Computed values

Ni$_2$P (space group I4/mcm) was studied in r2SCAN (remark: doubtful), where its cell parameter along the c axis equals 5.448 Å. Within r2SCAN, LaKSSe (space group R3m) is found to have a bulk modulus B$_0$ of 38 GPa. Within RPA@r2SCAN, Al$_3$Ru (space group P6$_3$/mmc) is found to have a formation enthalpy of -0.54 eV per atom. Al$_2$In$_3$P$_5$ (space group R3m) was studied in PBEsol (remark: doubtful), where its ε(0) equals 12.4. Within PBEsol, Fe14CoNi (space group I4/mmm) is found to have a cell length a of 5.600 Å, a cell parameter along the c axis of 11.22 Å, a volumetric mass density of 8.490 g/cm3 and a mean nearest-neighbour distance of 2.421 Å. TaGaSrO$_5$ (space group C2/c) (+1.5% strain along the [010] axis, no transverse cell relaxation) was studied in HSE06, where its calculated direct gap E$_g$,dir equals 5.209 eV, its energy difference ΔE with respect to the unstrained lattice equals 2.286 meV atom⁻¹ and its axial stress under uniaxial loading (tensile positive) equals 3.884 GPa. Within GLLB-SC, Mg$_6$Pb$_2$Se$_4$Te$_3$S (space group Fmm2) (biaxial ε$_∥$ = -3%, (001) plane) is found to have a calculated direct gap E$_g$,dir of 2.633 eV. RuZrSi (space group P$\bar{6}$2m) (sheared by +1.2% between the [1$\bar{1}$00] and [0001] axes) was studied in r2SCAN, where its mean nearest-neighbour distance equals 2.572 Å, its minimum first-shell coordination distance d$_{min}$ of Zr equals 2.716 Å and its maximum distance from Zr to its first-shell neighbors equals 3.059 Å. V$_5$S$_2$ (space group I4/mmm) was studied in r2SCAN+SOC, where its DOS within ~0.2 eV of E$_F$ equals 0.730 states/eV per atom. Within HSE06, CrTi$_7$ (space group I4/mmm) is found to have a formation enthalpy of 0.32 eV per atom. Within LDA, SnAu$_3$Cu$_2$ (space group Cmmm) is found to have a formation enthalpy of 0.01 eV per atom. Within PET-MAD-S 1.6 (machine-learned potential), Al$_2$Lu$_3$Y$_3$N (space group Fmm2) is found to have a minimum optical phonon frequency ω$_{min}$ at the Γ point (imaginary modes negative) of 32.84 cm^-1. Within r2SCAN, Ru$_2$As$_2$TeSe (space group P$\bar{1}$) is found to have a mean atomic volume of 18.9 Å^3/atom. Pt$_4$Rb$_2$SeS$_5$ (space group Cm) was studied in HSE06 (remark: doubtful: two programs disagree under PBEsol), where its hole effective mass (harmonic mean over directions) equals 1.541 m0. Within HSE06+D3, C$_2$N$_4$O$_4$Te$_3$ (space group C2/c) (+2% uniaxial strain parallel to [100]) is found to have a calculated electronic band gap of 1.29 eV. NbCo6Si5 (space group Cmmm) (at 6 GPa) was studied in r2SCAN+rVV10, where its DOS within ~0.4 eV of E$_F$ equals 0.649 states/eV per atom.